Computed values

Calculations on the vapor-phase conversion of MoCl4 to Mo(CH3CH(CH3)O)Cl3 by protonolysis with CH3CH(CH3)OH (byproduct HCl) with transition-state theory with Eckart tunneling on ωB97M-V//ωB97X-D3(BJ) (remark: this method missed its lab check on rates; overstated, as the saddle lies below the reactants) yield a log10 of the fraction of collisions leading to reaction at 100 °C (high-pressure limit) of -3.9, a log10 of the fraction of collisions leading to reaction at 200 °C (high-pressure limit) of -4.2, a log10 of the fraction of collisions leading to reaction at 300 °C (high-pressure limit) of -4.4 and a log10 of the fraction of collisions leading to reaction at 400 °C (high-pressure limit) of -4.5. With DFT-r2SCAN, we obtain for an O atom (bonded to 1 In and 2 Ga at 1.84 to 2.22 Å) in amorphous InGaZnO_x (In/Ga/Zn molar ratio 2/2/1) (melt-quench model no. 8, without defects) (remark: such values missed their lab check; a learned potential made the glass) a ¹⁷O quadrupole coupling C_Q (eQV_zz/h) of 5.48 MHz and an EFG asymmetry parameter η of 0.17. Calculations on the elementary step SiHN(C(CH3)(NCH3))(CH3)* → SiH* + Me-amd* on the (0001) surface of ruthenium (Me-amd: N,N'-dimethylacetamidinate) with RPBE//rev-vdW-DF2 (remark: not checked against measurements) yield an energy change of the surface reaction, each species adsorbed on its own of -0.34 eV. With RPBE//r2SCAN+rVV10, we obtain for the reaction AsH2* + H* → AsH* + H2(g) (elimination from an adsorbed fragment; the group's H leaves with the other site's H) at neighbouring atoms of two dimers in one row (Si-AsH2 and Si-H) on otherwise H-covered Si(001)-2×1 (2.36 nm² cell) (remark: not checked against measurements; its electronic state is in doubt; the path's product lies well above the lowest) a reaction energy to the separated products of 1.86 eV and a desorption energy of the gas-phase product of -0.01 eV.